Calculated properties

| Crystal | Case | Method | Result |
|---|---|---|---|
| second transition state in the aqueous cleavage of the Si-P bond of SiF3-PH2 (a cluster model of phosphorus-doped silicon) by HF2⁻ | 3 further explicit waters, etchant at 1 mol/L, associative path; at this point: Si-F forms and H transfer | ωB97M-V/SMD//B3LYP-D4 | Si-P Wiberg bond order (bond to the leaving group) 0.80; intrinsic atomic orbital charge on the central Si 1.79 e; intrinsic atomic orbital charge on the leaving P -0.24 e; Si-F Wiberg bond order (forming bond) 0.14 |
| intermediate in the aqueous oxidation of the Si-P bond of SiH2(OH)-PH2 (a cluster model of phosphorus-doped silicon) by H2O2 with HCl | 3 further explicit waters, etchant at 1 mol/L, its parts already together, multistep oxidation; at this point: adduct | ωB97M-V/SMD//B3LYP-D4 | Si-P Wiberg bond order (bond to the leaving group) 0.94; intrinsic atomic orbital charge on the central Si 0.98 e; intrinsic atomic orbital charge on the leaving P -0.14 e |